## AuSn3 in Fm-3m
r²SCAN results
remark: doubtful
mean magnitude of the group velocity on the Fermi surface: 10.26 10⁵ m/s

## LiPt in Pm-3m
r²SCAN results
remark: doubtful
mean magnitude of the group velocity on the Fermi surface: 10.24 10⁵ m/s

## ScInSiS in P3m1
r2SCAN+rVV10 results
mean magnitude of the group velocity on the Fermi surface: 2.607 10⁵ m/s

## Mg2CdPb in F-43m, with the lattice vectors of Li2CdPb
GGA-PBE results
remark: doubtful
mean magnitude of the group velocity on the Fermi surface: 8.840 10⁵ m/s